silicon dangling bond (three oxygen neighbors) with added bromine near the interface between SiO₂ and the polar faces of 4H-SiC, 4.6 Å from interface 1 on the amorphous SiO₂ side, Si-face (0001) 4H-SiC/SiO₂ interface; HSE06 (remark: one site in one model); total spin moment in charge state 0: 0.00 μB; shortest interatomic distance from the Br atom to a bonded neighbour, Si, charge state 0: 2.177 angstrom; intrinsic atomic orbital charge, Br atom, q = 0: -0.20 e